First-principles data

At the SG4 level, a neutral Rh-on-Hf antisite in HfIrRh2 [P4/mmm] (32-atom cell) shows a density of states within about 0.4 eV of the Fermi energy of 0.859 states/eV per atom. According to r²SCAN, a (010) film of LaIrAl (about 8 Å thick (on the ordered crystal's own axes)) has a workfunction of 3.06 eV.